Computed values

a-HfO2 slab with 6.7 surface OH per nm², reaction HfCl4 → HfCl3* + Cl* at a full inhibitor layer of 1-hexyne (bound by BuCCH + OH* → C6H9* + H2O; 5.0 per nm²), less one molecule per cell,, slab cell with a surface area of 1.19 nm² by optB88-vdW//r²SCAN+rVV10 (remark: not checked against measurements; one patch of a glass that a learned potential made) => final-state energy with products adsorbed, relative to reactants at infinite separation -1.37 eV
bare Cu(111), reaction HfCp(OMe)3 → Hf(C5H5)(OMe)2* + OMe* (HfCp(OMe)3 = (cyclopentadienyl)trimethoxohafnium) at a full inhibitor layer of butanethiol (bound by BuSH → C4H9S* + ½ H2; 6.1 per nm²), less one molecule per cell,, 1.48 nm² cell by r²SCAN+rVV10 (remark: not checked against measurements; a product has no bond to the surface, and might desorb; includes a rearrangement of the surface; the inhibitors move aside, over an unknown barrier) => final-state energy with products adsorbed, relative to reactants at infinite separation 1.16 eV
α-cristobalite SiO2(101) with 4.9 Si-H per nm², reaction Si-H* + Hf(MeCp)2Me(OMe) → Si-OMe* + HfH(MeCp)2Me (Hf(MeCp)2Me(OMe) = methoxo(methyl)bis(methylcyclopentadienyl)hafnium), 1.63 nm² cell by r²SCAN+rVV10 (remark: not checked against measurements) => final-state energy with products adsorbed, relative to reactants at infinite separation -0.24 eV, overall energy change of reaction from isolated reactants to isolated products 0.28 eV, byproduct desorption energy, E_des 0.52 eV
bare TiN(100), reaction C2H6ClSi* → CH3* + CH3ClSi* at a full inhibitor layer of dichlorodimethylsilane (bound by SiMe2Cl2 → SiC2H6Cl* + Cl*; 1.7 per nm²), 1.78 nm² cell by rev-vdW-DF2//r²SCAN+rVV10 (remark: r2SCAN+rVV10 missed its lab check on layers' densities and losses; the products may lie far above their lowest places) => ΔE_rxn to the adsorbed products 1.36 eV